compound & system & theory & remark & ⁷¹Ga quadrupolar coupling constant C_Q [MHz] \\
\hline
amorphous phase of InGaZnO$_{4}$ (3 K/ps quench) & Ga atom (bonded to 4 O; 2.98 Å from the defect) at interstitial H (charge +1; as a hydroxyl; nearest metals Zn at 2.4 Å, In at 2.7 Å, Zn at 2.9 Å, Ga at 3.0 Å and Zn at 3.0 Å) & HSE06 on r2SCAN geometries & such values missed their lab check; a learned potential made the glass; includes a lasting rearrangement of the glass & -24.6 \\